Crystal & Symmetry & Functional & Volume [Å³/atom] \\
\hline
orthorhombic titanium copper boride Ti$_{5}$Cu$_{4}$B$_{8}$ & Immm & r2SCAN & 10 \\